First-principles data

We ran r²SCAN on Ca2MnFeO5 (calcium manganese iron oxide) (space group Pmc2_1) and found that its maximum altermagnetic spin splitting is 0.06 eV, its average AM spin splitting is 0.013 eV and its stabilization energy of the best altermagnetic state over the best non-altermagnetic state is 7.6 meV per magnetic atom.
When Cs2NaAsO4 (space group P2_1/m) is calculated with GGA-PBE, the E_form is -1.69 eV per atom.
When Na3PO4 (space group I-42d) (metal: Na, start: crystal) is calculated with r²SCAN (remark: the crystal is unstable), the oxidative stability limit versus sodium is 3.00 V.
We ran r²SCAN on K2Ge4Se4S5 (space group P1) and found that its computed VBM–CBM gap is 1.89 eV.